Computed values

compound & space group & case & method & strain normal to the (0001) plane [%] \\
\hline
ordered GaSe0.5S0.5 & No. 187 & under biaxial strain of -1.5% in the (0001) plane & PBE+D3(BJ) & 0.872 \\